Simulation summary

Al2Te2O7 (space group C2/c); r²SCAN; electron density of states mass: 1.7 m_e; effective density of conduction states at 300 K: 5.3e+19 per cm³; distance to the next conduction band: 0.40 eV; hole mass: 1.2 m_e; hole density of states mass: 5.7 m_e; effective density of valence states at 300 K: 3.4e+20 per cm³
Ba-Zn compound Ba$_2$Zn$_3$ (space group Cmce, orthorhombic); r²SCAN; states at the Fermi level per eV per atom of its element (Ba 5d): 1.07; states at the Fermi level per eV per atom of its element (Zn 3d): 0.007
Sr6In5Ga (space group Cmmm); r²SCAN; elastic constant (C44): 31.1 GPa; elastic constant (C55): 31.8 GPa; elastic constant (C66): 9.2 GPa
Ba5OSe4 (space group I4); r²SCAN+SOC; r2SCAN gap with the coupling: 2.32 eV